Calculations on the Ga–Sn complex (Ga_Si–Sn_Si) in Si (charge 0, spin 1/2, about C3v symmetry, nucleus: Si with 4 Si at 2.35 to 2.36 Å, 3.87 Å from the atom with the most spin, mean of 3 alike) with PBEsol on HSE06 geometries (remark: probably depends on the cell's size; the isotropic part lacks core polarization) yield a ²⁹Si isotropic hyperfine coupling constant of -4.59 MHz and a ²⁹Si dipolar hyperfine coupling T (A∥ = a_iso + 2T) of -3.18 MHz.
With r²SCAN on HSE06 geometries, we obtain for the P–vacancy complex (P_Si–V_N) in beta-Si3N4 (charge -3, spin 1/2, on the N site with 3 Si at a mean 1.74 Å, about Cs symmetry, nucleus: Si with 4 N at 1.62 to 1.77 Å, 3.41 Å from the atom with the most spin) (remark: its atoms moved far from the named sites; the isotropic part lacks core polarization) a ²⁹Si isotropic hyperfine coupling constant of 8.41 MHz and a ²⁹Si dipolar hyperfine coupling T (A∥ = a_iso + 2T) of -0.42 MHz.
Calculations on the F–F complex (F_i–F_i) in low quartz (SiO2) (charge -1, spin 1/2, about C1 symmetry, nucleus: Si with 4 O at 1.60 to 1.66 Å, 1.66 Å from the atom with the most spin) with r²SCAN on HSE06 geometries (remark: this charge is never the stable one; HSE06, which gave the structure, may spread the hole too far; the isotropic part lacks core polarization) yield a ²⁹Si isotropic hyperfine coupling constant of 20.5 MHz and a ²⁹Si dipolar hyperfine coupling T (A∥ = a_iso + 2T) of -1.03 MHz.
With r²SCAN on HSE06 geometries, we obtain for a Fe dopant on a Si site in 4H-SiC (4H polytype, charge -2, spin 2, on the hexagonal site of Si, about Cs symmetry, nucleus: Si with 4 C at 1.81 to 1.91 Å, 3.08 Å from the atom with the most spin) (remark: sensitive to the k-mesh; the isotropic part lacks core polarization) a ²⁹Si isotropic hyperfine coupling constant of -5.71 MHz and a ²⁹Si dipolar hyperfine coupling T (A∥ = a_iso + 2T) of -0.57 MHz.